First-principles data

At the PBEsol+D3 level, zinc-blende ZnS (+2% biaxial strain in the (001) plane) shows a strain energy per atom of 4.061 meV atom⁻¹ and an average in-plane stress (tensile positive) of 1.735 GPa. At the PBEsol+D3(BJ) level, InAl2P3 (P3m1) shows a hole conductivity effective mass (directional harmonic mean) of 0.297 m_e.